crystal; system; method; Al(central)–Sb(leaving) bond length [angstrom]; modulus of the imaginary frequency ω_i [1/cm]; internuclear distance of the nascent Al–F bond [angstrom]; forming bond–leaving group bond angle [°]
the first transition state in the aqueous cleavage of the Al-Sb bond of AlCl2(H2O)-SbH2 (a cluster model of AlSb) by HF; "3 further explicit waters, etchant at 1 mol/L, a path on which the metal first binds the new group; at this point: Al-F forms and H transfer"; B3LYP-D4/C-PCM; 2.666; 126; 2.355; 84